| Formula | System | Method | Remark | Result |
|---|---|---|---|---|
| BuSH adsorbed on a free monolayer of MoS2 | coverage 0.72 per nm², intact | HSE06-D3//r²SCAN+rVV10 | not checked against measurements | adsorption energy, defined as E(adsorbate/surface) − E(surface) − E(free adsorbate) -0.68 eV |
| MoOCl2 adsorbed on Mo(321) | - | rev-vdW-DF2 | this method missed its lab check; some starts fell apart, so it may be short-lived | energy of adsorption (negative = exothermic) -6.32 eV; formation energy w.r.t. Mo(s) + HCl(g) + H2O(g) + H2(g) -5.24 eV |